Q: What does r2SCAN give for Ag2InTe3 (Imm2)?
A: The average volume per atom is 33 Å3/atom.

Q: What does r2SCAN give for YAg4Sc3S8 (P3m1)?
A: The average volume per atom is 22 Å3/atom.